First-principles data

1. NbS3SeW, Bi substituting for Se in a sheet, substituted fraction x = 1/6: HSEsol+SOC density of states within about 0.4 eV of the Fermi level 0.270 states/eV per atom